When monoclinic C5H4ClNO2 [#14] is calculated with r2SCAN+rVV10, the effective hole mass along a direction 3° from the a axis is 7.2 m_e and the effective hole mass parallel to b is 9.1 m_e. When orthorhombic SbO2F [#52] is calculated with DFT-r2SCAN, the effective hole mass parallel to b is 2.0 m_e, the effective hole mass along the crystallographic c axis is 3.8 m_e and the a-axis hole effective mass is 8.6 m_e. When orthorhombic CsSbF4 (cesium tetrafluoroantimonate(III)) [#55] is calculated with DFT-r2SCAN, the effective hole mass along the crystallographic c axis is 2.5 m_e. We ran r2SCAN+rVV10 on Tl3CdPu2S6 [C2/m] and found that its effective hole mass parallel to b is 21 m_e. When tetragonal KBeAsO4 [#82] is calculated with DFT-r2SCAN, the ab-plane hole mass is 4.4 m_e and the effective hole mass along the crystallographic c axis is 3.7 m_e. When tetragonal Rb2PoI6 [#87] is calculated with r2SCAN+rVV10, the ab-plane hole mass is 0.89 m_e. When CaZn(TeO3)2 [C2/c] is calculated with r2SCAN+rVV10, the effective hole mass 5° away from the [101] direction is 2.8 m_e, the mh at 22° to [001] is 7.4 m_e and the effective hole mass parallel to b is 15 m_e. When NaVI4 [P-1] is calculated with r2SCAN+U+rVV10, the a-axis hole effective mass is 0.45 m_e, the hole effective mass perpendicular to the ac plane is 3.0 m_e and the effective hole mass along the crystallographic c axis is 31 m_e. When Ba6Lu2Mo3O18 [R-3m] is calculated with DFT-r2SCAN, the ab-plane hole mass is 2.4 m_e and the effective hole mass along the crystallographic c axis is 8.4 m_e. When orthorhombic FrCaAlF6 [#74] is calculated with DFT-r2SCAN, the effective hole mass parallel to b is 5.5 m_e, the effective hole mass along the crystallographic c axis is 11 m_e and the a-axis hole effective mass is 26 m_e. When monoclinic C14H8CuN4S2 [#15] is calculated with r2SCAN+rVV10, the hole mass 9° off the bc-plane normal is 6.6 m_e, the effective hole mass parallel to b is 22 m_e and the mh at 9° to [001] is 25 m_e. When hexagonal Y3MgAlS7 [#173] is calculated with DFT-r2SCAN, the ab-plane hole mass is 0.93 m_e and the effective hole mass along the crystallographic c axis is 1.7 m_e. When rhombohedral Sn2SeI2 [#166] is calculated with r2SCAN+rVV10, the ab-plane hole mass is 0.22 m_e and the effective hole mass along the crystallographic c axis is 0.43 m_e. We ran r2SCAN+rVV10 on C6H9BrN4O [P-1] and found that its a-axis hole effective mass is 1.6 m_e. We ran r2SCAN+rVV10 on monoclinic Rb2HoTmSe4 [#10] and found that its a-axis hole effective mass is 0.50 m_e, its effective hole mass parallel to b is 0.50 m_e and its hole effective mass mh* normal to the (001) plane is 3.5 m_e. We ran r2SCAN+rVV10 on RbSc5Se8 [C2/m] and found that its mh at 7° to [001] is 2.8 m_e and its effective hole mass at right angles to that direction is 0.42 m_e. We ran r2SCAN+U on triclinic CrTi(PO4)3 [#1] and found that its effective hole mass 7° away from the [110] direction is 3.2 m_e, its effective hole mass 6° away from the [1−10] direction is 3.6 m_e and its mh at 4° to the (001) plane normal is 10 m_e. When trigonal InSnTe3 [#162] is calculated with r2SCAN+rVV10, the ab-plane hole mass is 1.6 m_e and the effective hole mass along the crystallographic c axis is 0.35 m_e. When orthorhombic Rb3PbCl5 [#62] is calculated with r2SCAN+rVV10, the effective hole mass parallel to b is 4.2 m_e, the a-axis hole effective mass is 6.7 m_e and the effective hole mass along the crystallographic c axis is 12 m_e. When CoSc7Cl12 [R-3] is calculated with DFT-r2SCAN, the ab-plane hole mass is 3.5 m_e and the effective hole mass along the crystallographic c axis is 4.6 m_e. When triclinic C19H11N3 [#2] is calculated with r2SCAN+rVV10, the effective hole mass along a direction 9° from the a axis is 2.2 m_e, the effective hole mass 19° away from the [011] direction is 6.3 m_e and the effective hole mass 11° away from the [01−1] direction is 30 m_e. When CaBeNbN3 [P21/m] is calculated with DFT-r2SCAN, the effective hole mass parallel to b is 0.24 m_e, the a-axis hole effective mass is 1.2 m_e and the hole effective mass mh* normal to the (001) plane is 23 m_e. When orthorhombic holmium cobaltite is calculated with r2SCAN+U, the a-axis hole effective mass is 5.0 m_e, the effective hole mass parallel to b is 5.6 m_e and the effective hole mass along the crystallographic c axis is 9.1 m_e. When orthorhombic Sr2InRhO5 [#36] is calculated with DFT-r2SCAN, the a-axis hole effective mass is 2.4 m_e and the effective hole mass along the crystallographic c axis is 15 m_e.